| formula | case | functional | remark | result |
|---|---|---|---|---|
| N-decorated O vacancy near the interface of amorphous SiO2 on amorphous InGaZnO4 (interface model 2) | 1.2 Å into the amorphous InGaZnO4 from interface 1 | HISS | one site in one model; a metastable level in HSE06; an unsure charge correction; the same calculation in HSE06 missed its lab check | transition level above valence band of amorphous InGaZnO4 (+3/+2) 1.62 eV |
| interstitial-type H defect near the boundary of non-crystalline Al2O3 on non-crystalline InGaZnO4 | 2.1 Å into the amorphous InGaZnO4 from interface 1, bonded to 1 O at charge +1, bonded to 1 Zn at charge -1 | HSE06 | one site in one model; one charge is only metastable; this method missed its lab check | transition level above valence band of amorphous InGaZnO4 (+1/0) 6.09 eV; transition level below conduction band of amorphous InGaZnO4 (+1/0) -3.47 eV; transition level above valence band of amorphous Al2O3 (+1/0) 5.68 eV; transition level below conduction band of amorphous Al2O3 (+1/0) -0.24 eV; transition level above valence band of amorphous InGaZnO4 (+1/-1) 3.91 eV; transition level below conduction band of amorphous InGaZnO4 (+1/-1) -1.28 eV |